Simulation summary

With DFT (PBEsol), we obtain for WN [C2/m] a DOS near EF (about ±0.2 eV) of 0.200 states/eV per atom, an average Fermi velocity of 6.153 10⁵ m/s and an energy per atom referenced to the NiAs-type structure of 133.2 meV/atom.

Calculations on Eu3PBi [P-6m2] with DFT-LDA yield a total magnetic moment per atom of 4.19 μB per atom.

Calculations on Ga3AlAs3Sb [Cm] (+3.6% shear deformation between [010] and [100]) with DFT (PBEsol) yield a computed band gap of 0.30 eV.

Calculations on Ni6AuCu2Sn3 [Immm] with MACE-MPA-0 (machine-learned potential) (remark: without LO-TO splitting) yield a highest Γ-point phonon frequency of 222 cm-1.

Calculations on RbCuTe [P4/nmm] ((001) plane strained biaxially by +1%) with DFT (PBE) yield a perpendicular strain ε⊥ along the (001) normal of -1.022 %.

Calculations on Cd2SSe [Cm] (Cm-type order, 56% pairs of dissimilar atoms) with WC yield a computed band gap of 0.86 eV.

With DFT-LDA, we obtain for a 2D slab of TiTe2 a WF of 5.00 eV.

Calculations on GeSi5N8 [I-4] (+3% biaxial strain in the (100) plane) with DFT (r2SCAN) yield a lattice constant c of 6.727 Å, a theoretical density of 3.812 g/cm³, a mean nearest-neighbour (NN) spacing of 1.760 Å, a minimum first-shell coordination distance d_min of N of 1.741 Å, a largest N–ligand distance in the first coordination shell of 1.855 Å and a perpendicular strain ε⊥ along the (100) normal of -2.938 %.

With DFT (PBEsol), we obtain for CoZnTe2 [P-4m2] ((001) plane strained biaxially by +3%) a maximum zone-centre vibrational frequency of the computational cell of 236.1 cm-1, a highest spin moment of any atom of 1.668 Bohr magnetons, a strain energy per atom of 8.007 meV/atom and a direction-averaged in-plane stress σip (positive for tension) of 1.639 GPa.

Calculations on Hf2ZrSnO8 [Cmmm] (at 6 GPa) with HSE06@PBE yield a computed smallest valence-to-conduction band gap at the same k-point of 4.713 eV.

Calculations on α-MoB2 [P6/mmm] (+1.5% shear strain between [0001] and [11-20]) with WC yield a DOS near EF (about ±0.2 eV) of 0.496 states/eV per atom and an average Fermi velocity of 6.385 10⁵ m/s.

With DFT (PBEsol), we obtain for Ga2AsSb [Pmn2_1] a bulk modulus of 58 GPa.

Calculations on Mg2SSe [P-4m2] with DFT (PBE) yield a bulk modulus of 50 GPa.

Calculations on a 2D slab of SbI3 (-1.6% in-plane biaxial strain) with DFT-LDA yield an ionization potential (IP) of 5.97 eV.

With DFT (PBE), we obtain for Ba2SrTi3O9 [Amm2] ((001) plane strained biaxially by -1.5%) an electron effective mass m* of 0.60 m₀.

Calculations on Cd2Mg2S3Te [P3m1] with DFT (PBE) yield a C13 of 32.36 GPa, a C33 of 76.41 GPa, a C44 of 13.79 GPa, a VRH Poisson's ratio of 0.345, a polycrystalline P-wave velocity of 4.240 km s⁻¹ and an isotropic aggregate VS of 2.063 km s⁻¹.

With HSE06@PBE, we obtain for KLi3H8N4 [I-4] (on the lattice of AgLi3H8N4) a computed band gap of 4.31 eV.

Calculations on Ga3AlAs4 [Pm] ((001) plane strained biaxially by +2%) with DFT (PBEsol) yield a computed smallest valence-to-conduction band gap at the same k-point of 0.495 eV. When Ga0.75Al0.25As (alloy, F-43m) is measured, the band gap is 1.81 eV (film, 300 K, direct, reflectivity).

Calculations on ThCu2Sn2 [P4/nmm] ((001) plane strained biaxially by +2%) with DFT (r2SCAN) yield a volume of 21.1 Å³ per atom.

With WC, we obtain for Heusler MnPd2Ge [Fm-3m] a total magnetic moment per atom of 1.01 μB per atom. Experiment gives it a saturation moment per atom of 0.8 μB (L21, spontaneous magnetisation at 4.2 or 5 K).

With PBE+D3(BJ), we obtain for 2H-PbI2 [P-3m1] ((0001) plane strained biaxially by -1.5%) an εs of 15.6. Experimentally, unstrained PbI2 (P-3m1) has a static permittivity of 21 (298 K).

Calculations on A15 Cr3Ge with SCAN yield a DOS near EF (about ±0.2 eV) of 0.702 states/eV per atom.

Calculations on MgZnO2 [Cmmm] with DFT (PBEsol) yield a heat of formation of -2.07 eV atom⁻¹.

With PBE+D4, we obtain for rock-salt LiCl [Fm-3m] ((001) plane strained biaxially by -1%) a strain energy per atom of 0.730 meV/atom and a direction-averaged in-plane stress σip (positive for tension) of -0.732 GPa.

Calculations on Ba2RuNbO6 [P4/mmm] (+2% uniaxial strain along [110]) with HSE03 yield a total magnetic moment per atom of 0.11 μB per atom.

With DFT (PBE), we obtain for Ag2InNbO5 [P4mm] a volume of 15.0 Å³ per atom.

Calculations on Cd3ZnSe4 [P3m1] ((0001) plane strained biaxially by -0.75%) with PBE+D3(BJ) yield an electron effective mass m* of 0.07 m₀.

Calculations on KSbO2 [R-3m] with HSE06@PBE yield a computed smallest valence-to-conduction band gap at the same k-point of 2.518 eV.

Calculations on TaVC [P3m1] with DFT (PBE) yield a DOS near EF (about ±0.2 eV) of 0.385 states/eV per atom and an average Fermi velocity of 2.576 10⁵ m/s.

Calculations on NaLaHf2O6 [I-42m] with DFT (r2SCAN) yield a volume of 13.2 Å³ per atom.

With DFT (PBE), we obtain for Li2ScTaRh4 [R-3m] a heat of formation of -0.59 eV atom⁻¹.

With DFT (r2SCAN), we obtain for Pb3ZrTi2O9 [Pmm2] ((100) plane strained biaxially by +2%) a perpendicular strain ε⊥ along the (100) normal of -1.489 %.